- (11$\bar{2}$0) rhombohedral IrKSe$_{2}$ surface in R$\bar{3}$m, no. 166, 9.7 Å thick layer: HSE06 calculated lowest direct bandgap 1.132 eV